Simulation summary

According to transition-state theory on rev-vdW-DF2//r2SCAN+rVV10, the reaction [C4H9S]* + Zr(NMe2)4 → NMe2* + [C4H9S]Zr(NMe2)3 (Zr(NMe2)4 = tetrakis(dimethylamido)zirconium) at a full inhibitor layer of butanethiol (bound by BuSH → C4H9S* + ½ H2; 6.1 per nm²) on clean (110) facet of W (at a gas pressure of 10 Pa, in a 1.48 nm² simulation cell) (remark: not checked against measurements; an inhibitor lifts off the surface, over an unknown barrier; from a constrained structure, not a true saddle; with estimated vibrations) has a log10 of the rate constant of the reaction from the adsorbed state in s⁻¹ (250 °C) of -69.2.
According to transition-state theory on rev-vdW-DF2//r2SCAN+rVV10, the reaction O-H* + Hf(NEtMe)4 → O-Hf(NEtMe)3* + HNEtMe (Hf(NEtMe)4 = tetrakis(ethylmethylamido)hafnium) at a full inhibitor layer of ethanol (bound by EtOH + OH* → C2H5O* + H2O; 5.9 per nm²), less one molecule per cell, on a-HfO₂ slab with 6.7 surface OH per nm² (at a gas pressure of 10 Pa, in a 1.19 nm² simulation cell) (remark: not checked against measurements; crowded by its periodic images; one patch of a glass that a learned potential made; with estimated vibrations) has a log10 of the rate constant of the reaction from the adsorbed state in s⁻¹ (250 °C) of -14.1.
At the transition-state theory on optB88-vdW//r2SCAN+rVV10 level, the reaction [C2F3O2]* + HfCp(NMe2)3 → NMe2* + [C2F3O2]Hf(C5H5)(NMe2)2 (HfCp(NMe2)3 = (cyclopentadienyl)tris(dimethylamido)hafnium) at a full inhibitor layer of CF3COOH (bound by CF3COOH + OH* → C2O2F3* + H2O; 3.4 per nm²), less one molecule per cell, on a-SiO₂ slab with 4.1 surface OH per nm² (at a gas pressure of 10 Pa, in a 1.45 nm² simulation cell) (remark: not checked against measurements; one patch of a glass that a learned potential made; the slab has a lower form; with estimated vibrations) shows a log10 of the rate constant of the reaction from the adsorbed state in s⁻¹ (250 °C) of -3.3.
At the transition-state theory on HSE06-D3(BJ)//r2SCAN+rVV10 level, the reaction MoCl5 → MoCl5* (in which the surface's Si-Si bond parts) on (110) face of silicon in which every outermost atom carries one hydrogen atom (at a gas pressure of 10 Pa, in a 1.25 nm² simulation cell) (remark: r2SCAN+rVV10 missed its lab check on sticking probabilities; its electronic state is in doubt; with estimated vibrations) shows a log10 of the rate constant of the reaction from the adsorbed state in s⁻¹ (250 °C) of 7.9.